Computed values

## orthorhombic Bi2Se3 (space group Pnma), N on Se's site, site 4c at 0.22 0.25 0.3
DFT-HSE06 results
(3+/2+) triple donor level above the valence band: 0.12 eV
(3+/2+) triple donor level below the conduction band: 1.41 eV

## (112) MgB₂C₂ surface (space group Cmce), half a plane of B₄C₂ termination above C, from the bulk band edges
DFT-HSE06 results
CBM depth below vacuum: 3.35 eV